Calculations on a near-interface O vacancy in SiO₂/Si₃N₄ (0.4 Å into the amorphous Si3N4 from interface 2, at a site bonded to 2 Si) with TASK (remark: one site in one model; one charge is only metastable; the glass itself may hold the carrier; the same calculation in HSE06 missed its lab check) yield a transition level above valence band of amorphous Si3N4 (+1/0) of -0.50 eV.